We ran r2SCAN+rVV10 on orthorhombic CuSiSO2 [Pmc21, no. 26] (at 4 GPa) (remark: doubtful: the k-mesh, or the interpolation on it, may be too coarse) and found that its magnetic moment per atom is 0.08 Bohr magnetons per atom.
When orthorhombic LaYCo2 [Amm2, no. 38] is calculated with r2SCAN, the magnetic moment per atom is 0.28 Bohr magnetons per atom.
When orthorhombic TaCo2Al2 [Fmmm, no. 69] is calculated with rev-vdW-DF2, the magnetic moment per atom is 0.53 Bohr magnetons per atom.
We ran HSE06 on FePd [I41/amd] and found that its magnetic moment per atom is 1.85 Bohr magnetons per atom. When FePd (disordered fcc, Fm-3m) is measured, the saturation moment per atom is 1.5 μB (298 K, atomically disordered).
We ran r2SCAN+rVV10 on tetragonal PdCo8 [I4/mmm, no. 139] and found that its magnetic moment per atom is 1.69 Bohr magnetons per atom.
When tetragonal CrAu5 [P4/mmm, no. 123] is calculated with PBEsol (remark: not the ground state), the magnetic moment per atom is 0.59 Bohr magnetons per atom.
When orthorhombic MnFeIrSn [Pmmm, no. 47] is calculated with MS-B86bl, the magnetic moment per atom is 1.54 Bohr magnetons per atom.
When Ce2O2Te [P-3m1] is calculated with LDA+U, the magnetic moment per atom is 0.40 Bohr magnetons per atom.
We ran PBEsol on tetragonal V6Mn4CoPd [I4/mmm, no. 139] and found that its magnetic moment per atom is 0.09 Bohr magnetons per atom.
When corundum-type vanadium sesquioxide (-3.6% biaxial strain in the (10-10) plane) is calculated with HSEsol, the magnetic moment per atom is 0.80 Bohr magnetons per atom.
When tetragonal MoFe2Rh [I4/mmm, no. 139] is calculated with vdW-DF-cx+SOC, the magnetic moment per atom is 0.17 Bohr magnetons per atom.
When tetragonal Gd3ZrO [P-4m2, no. 115] (-1.5% uniaxial strain along [001]) is calculated with HSE06, the magnetic moment per atom is 0.00 Bohr magnetons per atom.
When tetragonal ScCo2Ag [P4/mmm, no. 123] is calculated with PBEsol, the magnetic moment per atom is 0.43 Bohr magnetons per atom.
When Ta6VCr2Co3 [Immm] is calculated with optB86b-vdW, the magnetic moment per atom is 0.20 Bohr magnetons per atom.
We ran LDA on monoclinic TiVMoSnS8 [P2/m, no. 10] and found that its magnetic moment per atom is 0.09 Bohr magnetons per atom.
When rhombohedral MgMoBr6 [R-3, no. 148] is calculated with PBEsol, the magnetic moment per atom is 0.25 Bohr magnetons per atom.